Formula  Symmetry  Case  Method  Mass-weighted displacement ΔQ between the charge states (+2/+1) [amu^½ Å]  Largest displacement of an atom between the charge states (+2/+1) [Å]
β-Si3N4  P63/m  Re on Si's site, net spin 1 μB at charge +2 and 2 μB at charge +1  DFT (r2SCAN)  1.93  0.12